Calculated properties

formula, space group, functional, result
BaRh4Sb12, Im-3, "a learned potential, quasi-harmonic to first order, on a structure that the potential relaxed and DFT didn't", thermal expansion along c at 300 K by a learned potential 8.4 10⁻⁶/K
Mg2HgIn, I4/mmm, "r2SCAN, from the optical spectrum", plasma energy of the free electrons 9.63 eV